First-principles data

GaN(10-10) surface without adsorbates, reaction NH2N(CH3)2(g) → NH2* + N(CH3)2* (dissociative adsorption; NH2 goes to the N atom and N(CH3)2 to the Ga atom) at two top atoms that surface each other across a trough (bare Ga and bare N), 1.32 nm² surface cell; transition-state theory on HSE06-D3(BJ)//r²SCAN+rVV10 (remark: r2SCAN+rVV10 missed its lab check on barriers); log rate (base 10, s⁻¹ per free site) with the gas at 1 Torr as the initial state, at 700 °C -1.8; log rate (base 10, s⁻¹ per free site) with the gas at 1 Torr as the initial state, at 900 °C -1.2; log rate (base 10, s⁻¹ per free site) with the gas at 1 Torr as the initial state, at 1100 °C -0.7; log k (base 10, s⁻¹) referenced to the adsorbed state, T = 700 °C 0.3; log k (base 10, s⁻¹) referenced to the adsorbed state, T = 900 °C 2.8; log k (base 10, s⁻¹) referenced to the adsorbed state, T = 1100 °C 4.6
(101) surface of α-cristobalite SiO2 with a single-silanol density of 4.9 nm⁻², etch step (*NH)2(*O)SiF + HF(g) → (*NH)2SiF2 + *OH (HF breaking the Si-O back bond; NH in place of two of the site's O neighbours), 1.63 nm² surface cell; transition-state theory on HSE06-D3(BJ)//r²SCAN+rVV10 with a ωB97M-V cluster correction (remark: r2SCAN+rVV10 missed its lab check on barriers); log10 of the rate of passage through the TS in s⁻¹ per free site from the gas-phase reactant at 1 Torr and 25 °C -18.0; log10 of the rate of passage through the TS in s⁻¹ per free site from the gas-phase reactant at 1 Torr and 250 °C -9.4; log10 of the rate of passage through the TS in s⁻¹ per free site from the gas-phase reactant at 1 Torr and 600 °C -4.7; decadic logarithm of the barrier-crossing rate constant in s⁻¹ from the adsorbed state at 25 °C -18.0; decadic logarithm of the barrier-crossing rate constant in s⁻¹ from the adsorbed state at 250 °C -5.2; decadic logarithm of the barrier-crossing rate constant in s⁻¹ from the adsorbed state at 600 °C 1.6
Si0.5Ge0.5(100) (2×1) reconstruction with one F on each atom of the dimers, etch step (*Ge)(*GeF)(*Si)SiF + HF(g) → (*Ge)(*Si)SiF2 + *GeHF (HF breaking the Si-Ge dimer bond), 1.22 nm² cell, Si site starting with bonds of 1.59 Å to F, 2.36 Å to another Si, and 2.39 and 2.47 Å to Ge; transition-state theory on ωB97M-V//r²SCAN+rVV10 (remark: r2SCAN+rVV10 missed its lab check on barriers; one random arrangement of the alloy); lg(r/s⁻¹) per free surface site at 25 °C, starting from the gas at a pressure of 1 Torr -12.7; lg(r/s⁻¹) per free surface site at 250 °C, starting from the gas at a pressure of 1 Torr -6.0; lg(r/s⁻¹) per free surface site at 600 °C, starting from the gas at a pressure of 1 Torr -2.3; common logarithm of the elementary-step rate constant in s⁻¹ at 25 °C, referenced to the adsorbed state -9.9; common logarithm of the elementary-step rate constant in s⁻¹ at 250 °C, referenced to the adsorbed state -0.2; common logarithm of the elementary-step rate constant in s⁻¹ at 600 °C, referenced to the adsorbed state 5.0
(0001) face of β-Si3N4 bearing 6.0 NH2 and 6.0 NH per 100 Å², reaction N-SiH3* + N → N-SiH2* + NH (hydrogen abstraction by a radical; following N-H* + SiH3(NiPr2) → N-SiH3* + HNiPr2; the grafted Si is bonded to one NH of the surface), 1.50 nm² supercell; transition-state theory on RPBE//r²SCAN+rVV10 (remark: not checked against measurements); lg(r/s⁻¹) per vacant site for reaction from the gas phase at 100 °C and 1 Torr 2.7; lg(r/s⁻¹) per vacant site for reaction from the gas phase at 200 °C and 1 Torr 3.2; lg(r/s⁻¹) per vacant site for reaction from the gas phase at 300 °C and 1 Torr 3.5; lg(r/s⁻¹) per vacant site for reaction from the gas phase at 400 °C and 1 Torr 3.7
Ge(110) surface with all other surface sites capped by H, reaction Ge2H6(g) → GeH3* + GeH3* (dissociative adsorption) at two bonded surface atoms (bare Ge and bare Ge), 1.36 nm² surface cell; transition-state theory on HSE06-D3(BJ)//r²SCAN+rVV10 (remark: r2SCAN+rVV10 missed its lab check on barriers); log rate (base 10, s⁻¹ per free site) with the gas at 1 Torr as the initial state, at 300 °C -0.2; log rate (base 10, s⁻¹ per free site) with the gas at 1 Torr as the initial state, at 400 °C 0.0; log rate (base 10, s⁻¹ per free site) with the gas at 1 Torr as the initial state, at 500 °C 0.3; log k (base 10, s⁻¹) referenced to the adsorbed state, T = 300 °C 5.7; log k (base 10, s⁻¹) referenced to the adsorbed state, T = 400 °C 6.7; log k (base 10, s⁻¹) referenced to the adsorbed state, T = 500 °C 7.4
Si(111) surface with all other surface sites capped by H, reaction Ge2H6(g) → Ge2H5* + H* (dissociative adsorption) at two neighbouring top atoms (bare Si and bare Si), 1.15 nm² surface cell; transition-state theory on RPBE//r²SCAN+rVV10 (remark: r2SCAN+rVV10 missed its lab check on barriers); log rate (base 10, s⁻¹ per free site) with the gas at 1 Torr as the initial state, at 400 °C 0.1; log rate (base 10, s⁻¹ per free site) with the gas at 1 Torr as the initial state, at 600 °C 0.5; log rate (base 10, s⁻¹ per free site) with the gas at 1 Torr as the initial state, at 800 °C 0.7; log rate (base 10, s⁻¹ per free site) with the gas at 1 Torr as the initial state, at 1000 °C 1.0
bare 4H-SiC(11-20), etch step CH3F(g) → CH3 (on 1 Si) + F (on 1 Si) (CH3F breaking its C-F bond), 1.07 nm² surface cell; transition-state theory on r²SCAN+rVV10 (remark: not checked against measurements; a lower path may exist; a spin crossing wasn't calculated); lg(r/s⁻¹) per free surface site at 250 °C, starting from the gas at a pressure of 1 Torr 4.6; lg(r/s⁻¹) per free surface site at 600 °C, starting from the gas at a pressure of 1 Torr 4.2; common logarithm of the elementary-step rate constant in s⁻¹ at 25 °C, referenced to the adsorbed state 4.4; common logarithm of the elementary-step rate constant in s⁻¹ at 250 °C, referenced to the adsorbed state 8.4; common logarithm of the elementary-step rate constant in s⁻¹ at 600 °C, referenced to the adsorbed state 10.6